ZnPbTi4N2 (P-6m2, #187), Al substituting for Ti (AlTi) (site 2 of 2), 1 in 16 by rVV10 -> ΔE_sub 2.09 eV
SrBi2O6 (P-31m), Ge substituting for Bi, 1 in 6 by HSE06 (remark: doubtful: the run may have ended in a false, metastable or unconverged electronic or spin state) -> calculated largest Eg near the Fermi energy 1.603 eV, calculated electronic gap between occupied and empty levels 0.693 eV; vs observed: undoped SrBi2O6 (P-31m): optical gap 2.0 eV (diffuse reflectance)